DFT results

Formula; Symmetry; Functional; Result
CeTcSi; Pnma; DFT (r2SCAN); ρλ along the worst axis 32.7 ×10⁻¹⁶ Ω m²
gadolinium; Cmme; DFT (r2SCAN); ρλ along the worst axis 59.5 ×10⁻¹⁶ Ω m²
Zr3Ni2RhAl3; P-62m; DFT (r2SCAN); ρλ along the worst axis 38.9 ×10⁻¹⁶ Ω m²
La5PtGe2; Pbam; DFT (r2SCAN); ρλ along the worst axis 109 ×10⁻¹⁶ Ω m²
YIrC; P42/mmc; DFT (r2SCAN); "ρλ along the worst axis 28.9 ×10⁻¹⁶ Ω m²; degree of spin polarization of the current -7 %"
NiRhAu2; P4mm; DFT (r2SCAN); "ρλ along the worst axis 13.2 ×10⁻¹⁶ Ω m²; degree of spin polarization of the current 49 %"
CaIn3; P63/mmc; DFT (r2SCAN); ρλ along the worst axis 16.1 ×10⁻¹⁶ Ω m²
ordered NiSb0.5As1.5; Pm; DFT (r2SCAN); ρλ along the worst axis 22.4 ×10⁻¹⁶ Ω m²
MnAu6; P4/mmm; DFT (r2SCAN); ρλ along the worst axis 18.3 ×10⁻¹⁶ Ω m²
La5In2Te2; Cmce; r2SCAN+rVV10; "ρλ along the worst axis 54.5 ×10⁻¹⁶ Ω m²; degree of spin polarization of the current 46 %"
SrIrZn3; C2/m; DFT (r2SCAN); ρλ along the worst axis 41.9 ×10⁻¹⁶ Ω m²
Sc4Co3In; P4/mmm; DFT (r2SCAN); "ρλ along the worst axis 41.1 ×10⁻¹⁶ Ω m²; degree of spin polarization of the current 79 %"
CaCdPb; P-62m; DFT (r2SCAN); ρλ along the worst axis 68.4 ×10⁻¹⁶ Ω m²
V2WMn; P4/mmm; DFT (r2SCAN); ρλ along the worst axis 31.6 ×10⁻¹⁶ Ω m²
Ba3MgIn3; C2/m; DFT (r2SCAN); ρλ along the worst axis 48.3 ×10⁻¹⁶ Ω m²
NdPtSn; Pnma; DFT (r2SCAN); ρλ along the worst axis 33.2 ×10⁻¹⁶ Ω m²